{"compound": "Co3GeSi5", "space_group": "Cmce", "method": "DFT-r2SCAN", "net spin moment [μB per atom]": 0.00}
{"compound": "delafossite CuAlO2", "space_group": "R-3m", "experimental value": "density 5.06 g/cm³ (delafossite)", "method": "DFT-r2SCAN", "mass per unit volume [g/cm^3]": 5.14, "ΔE vs. competing phases [meV/atom]": -27, "crystal binding energy relative to isolated atoms [eV atom⁻¹]": 5.58}
{"compound": "monoclinic BiDySbAsSe6", "space_group": "#11", "method": "r²SCAN+rVV10", "atomic volume [Å³/atom]": 28.2}
{"compound": "monoclinic Ta2SrSi4O14", "space_group": "#8", "method": "DFT-r2SCAN", "shear elastic modulus [GPa]": 58, "elastic modulus [GPa]": 146}
{"compound": "orthorhombic SnWTaHf", "space_group": "#63", "method": "DFT-PBEsol", "bulk modulus K [GPa]": 171}
{"compound": "tetragonal Rh2ZrHfSb2", "space_group": "#115", "system": "(101) surface plane", "method": "DFT-r2SCAN", "remark": "may be polar", "E_surf [J m-2]": 1.89}
{"compound": "LiC5", "space_group": "Cmmm", "system": "spin-orbit: if heavy", "method": "DFT-r2SCAN", "logarithmically averaged phonon energy ħω_log [meV]": 92.5, "clean-limit λ_L (r2SCAN, SOC-corrected where applicable) [nm]": 38, "clean-limit coherence length (r2SCAN, with any SOC correction) [nm]": 1004, "relative spread of the superconducting gap over the Fermi surface (r2SCAN, with any SOC correction) [%]": 16, "λ⟨ω²⟩ (r2SCAN, with any SOC correction) [meV²]": 6674}
{"compound": "trigonal ZnCu4S5", "space_group": "#156", "method": "DFT-r2SCAN", "heat of formation [eV atom⁻¹]": -0.42}
{"compound": "orthorhombic Ir2Fe", "space_group": "#71", "method": "DFT-r2SCAN", "mass per unit volume [g/cm^3]": 17.97, "ΔE vs. competing phases [meV/atom]": 97, "crystal binding energy relative to isolated atoms [eV atom⁻¹]": 6.35, "Fermi-level density of states [per eV per atom]": 0.95}
{"compound": "tetragonal AlLaLi2S4", "space_group": "#121", "method": "time-dependent LDA", "energy of the dominant peak in the electron energy-loss spectrum from time-dependent DFT [eV]": 18.5}
{"compound": "PdV2S6", "space_group": "C2/m", "method": "r²SCAN+rVV10", "shear elastic modulus [GPa]": 28, "elastic modulus [GPa]": 70}
{"compound": "cubic Tc2Sc", "space_group": "#227", "system": "spin-orbit: if heavy", "method": "DFT-r2SCAN", "Allen-Dynes logarithmic average frequency ω_ln (r2SCAN, any SOC correction included) [meV]": 14.1, "intrinsic London penetration depth [nm]": 51, "clean-limit coherence length (r2SCAN, with any SOC correction) [nm]": 20, "relative spread of the superconducting gap over the Fermi surface (r2SCAN, with any SOC correction) [%]": 49, "λ⟨ω²⟩ (r2SCAN, with any SOC correction) [meV²]": 340}
{"compound": "hexagonal BiBaK", "space_group": "#194", "method": "DFT-r2SCAN", "ε_∞ (r2SCAN)": 8.70}
{"compound": "SrLaNb2O3N3", "space_group": "P1", "method": "DFT-HSE06", "calculated band gap E_g [eV]": 2.84}
{"compound": "trigonal Zn2Pt2Ca2SrP4", "space_group": "#164", "method": "DFT-r2SCAN", "shear elastic modulus [GPa]": 44, "elastic modulus [GPa]": 112}
{"compound": "Li3Nb3MoRu4Ge4", "space_group": "R3m", "system": "temperature: 300", "method": "Boltzmann equation in r²SCAN", "r²SCAN-calculated mean κ_ph at 300 K [W m-1 K-1]": 18.7, "smallest eigenvalue of the κ_L tensor at 300 K (r2SCAN-BTE) [W m-1 K-1]": 15.25, "ratio of κ_L in the most conductive direction to that in the least conductive at 300 K (Boltzmann transport, r²SCAN)": 1.34, "mean phonon Γ/ω at 300 K (r2SCAN BTE) [%]": 0.34, "coherence fraction κ_C/(κ_P + κ_C) at 300 K from r2SCAN BTE calculations [%]": 1.24}
{"compound": "AlB2-type NbB2", "method": "phonons alone in PBEsol, at 300 K", "electron mean free path at 300 K [nm]": 7.7}
{"compound": "orthorhombic AlLaN2", "space_group": "#33", "method": "DFT-r2SCAN", "net spin moment [μB per atom]": 0.00}
{"compound": "tetragonal SnGa2MoTa8", "space_group": "#131", "system": "(111) surface plane", "method": "DFT-r2SCAN", "E_surf [J m-2]": 2.25}
{"compound": "rhombohedral WNd6O12", "space_group": "#148", "method": "DFT-r2SCAN", "atomic volume [Å³/atom]": 15.2}
{"compound": "orthorhombic Be2Pd", "space_group": "#62", "method": "DFT-r2SCAN", "mass per unit volume [g/cm^3]": 6.76, "ΔE vs. competing phases [meV/atom]": 21, "crystal binding energy relative to isolated atoms [eV atom⁻¹]": 4.33, "Fermi-level density of states [per eV per atom]": 0.23}
{"compound": "V2O5", "space_group": "C2/c", "system": "temperature: 300", "experimental value": "V2O5 (Pmmn): thermal conductivity 4.4 W/(m K) (298 K)", "method": "Boltzmann equation in PET-MAD, on a structure that the potential relaxed and DFT didn't", "coherence (tunnelling) conductivity normalised to total κ_L at 300 K (BTE, MLIP force constants) [%]": 11.71, "Γ_4ph/Γ_total of heat-carrying modes (300 K, BTE, ML potential) [%]": 6.6, "phonon MFP at 50% of cumulative κ_L at 300 K from the Boltzmann transport equation with an MLIP [nm]": 11.5, "κ_ph(300 K) along a from Boltzmann transport with a machine-learned force field [W m-1 K-1]": 7.81, "phononic thermal conductivity κ_ph parallel to the crystallographic b axis at 300 K from the BTE with a machine learning potential (MLP) [W m-1 K-1]": 4.95, "MLIP-based BTE lattice thermal conductivity along c at 300 K [W m-1 K-1]": 4.59}
{"compound": "triclinic TiCuGdLaO6", "space_group": "#1", "method": "r²SCAN+U", "remark": "without LO-TO splitting", "ω_max(Γ) [cm^-1]": 742}
{"compound": "hexagonal SrSi2", "space_group": "#191", "method": "DFT-r2SCAN", "net spin moment [μB per atom]": 0.00}